Q: What does DFT-PBEsol give for BaSr2CoSi2O8 [P-3m1, trigonal]?
A: The ΔEf is -2.71 eV per atom.

Task: estimate the rev-vdW-DF2 result for Sr2Au3Ge [R-3m, rhombohedral].
Answer: ΔEf -0.60 eV per atom